First-principles data

r²SCAN predicts that the CuRh3Ti2 (11-20) surface (P-3m1, no. 164) has a workfunction of 4.5 eV.

r²SCAN, against HSE06's band edges gives the point defect Vac_Se in spinel CdY2Se4 a donor level below the CBM of 0.10 eV and an energy separation between the deepest defect level and the nearest band edge of 0.10 eV.

the study of a defect (r²SCAN, against HSE06's band edges) predicts that the point defect Cr_Sn in Sn2GeSi (I-42d, no. 122) has a defect formation energy at mid-gap under the most favorable growth conditions of 2.37 eV.

r²SCAN gives the strontium peroxide (001) surface (I4/mmm, no. 139) a r2SCAN E_ads(CH4, molecular) of -0.11 eV.

HSE predicts that AlInP2 (I-42d, no. 122) has a magnetic moment per atom of 0.0 μ_B/atom.

r²SCAN predicts that CuPd2 (Immm, no. 71) has a computed energy gap of 0.0 eV.

r²SCAN+rVV10, against HSE06's band edges gives the point defect Co_i in Bi2BaO4 (C2/m, no. 12) a donor level below the CBM of 0.98 eV, an acceptor charge transition level referenced to the VBM of 3.40 eV and an energy separation between the deepest defect level and the nearest band edge of 1.07 eV.

r²SCAN gives the (01-18) surface of YHf3N4 (R-3m) an E_surf of 1.6 J/m2.

GGA-PBEsol predicts that Tb2Ni2Zn (Immm) has a crystal density of 9.40 g cm⁻³ and a density of states at the Fermi level of 0.62 per eV per atom.

r²SCAN+rVV10 gives layered cesium antimony iodide a compression modulus of 14 GPa.

GGA-PBEsol gives α-thorium disilicide a compression modulus of 116 GPa.

r²SCAN gives the CuCa16Si7O32 (010) surface (P1, no. 1) an E_surf of 0.9 J/m2.

r²SCAN predicts that an isolated Cu solute atom in Ta5N6 (P6_3/mcm, no. 193) has a ΔH_sol(Cu) of -0.10 eV, a ΔH_sol(Cu) at saturation of -0.10 eV and a V(cell with one Cu solute) − V(pristine cell) of -0.8 Å^3.

HSE06 with spin-orbit coupling predicts that PtBiS (P2_13, no. 198) has a HSE06 band gap reduction due to spin-orbit coupling of 0.00 eV.

r²SCAN+rVV10 gives the rocksalt lead polonide (311) surface an E_surf of 0.4 J/m2.

an optimally tuned hybrid (PBE-based, with a spin-orbit correction) gives B1 calcium telluride a computed difference between the minimum direct gap and the fundamental gap with the optimally tuned hybrid functional of 1.33 eV.